r²SCAN predicts that La2Ga3Sn3 in Pmmm (remark: metallic, and in good metals electrons carry most of the heat) has a ratio of bulk modulus to shear modulus of 2.00, a longitudinal speed of sound of 3.75 km/s, a transverse sound velocity of 2.05 km/s, a mean sound speed of 2.29 km/s, a Debye temperature (ΘD) of 233 K and a minimum lattice thermal conductivity of 0.51 W/m·K.